Computed values

Q: What does AK13 give for InRbSeS (space group P2/m)?
A: The electron effective mass is 0.57 m₀.

Task: estimate the DFT-LDA result for Ag$_{6}$AsPS$_{6}$ (space group R3).
Answer: electron effective mass 0.44 m₀

Q: What does GGA-PBEsol give for Ag$_{2}$Na$_{4}$I$_{5}$Cl (space group C2/m)?
A: The electron effective mass is 0.25 m₀.

Task: estimate the N12 result for In3Al4P2As5 (space group Cm).
Answer: electron effective mass 0.10 m₀

Q: What does r²SCAN give for LuYO$_{3}$ (space group R3c)?
A: The electron effective mass is 0.47 m₀.

Task: estimate the HSE result for CrVCl$_{4}$I$_{2}$ (space group C2/m) (remark: not the ground state; doubtful).
Answer: electron effective mass 0.63 m₀

Q: What does HISS give for SnNaF$_{2}$Cl (space group P2$_{1}$/m)?
A: The electron effective mass is 0.77 m₀.

Task: estimate the r²SCAN result for Sn$_{2}$Pb$_{8}$SeS$_{5}$Te$_{4}$ (space group Amm2).
Answer: electron effective mass 0.91 m₀